HSE06 on r2SCAN geometries run on a-InGaZnO4 (cooling rate 270 K/ps), Ga atom (bonded to 4 O; 3.98 Å from the defect) at interstitial H (charge -1; as H on metal; nearest metals Ga at 1.7 Å, Zn at 1.8 Å, Zn at 2.6 Å, In at 3.0 Å and Ga at 3.1 Å) (remark: such values missed their lab check; a learned potential made the glass; usually not the lowest form at this charge) finished: ⁷¹Ga QCC (C_Q) = 35.9 MHz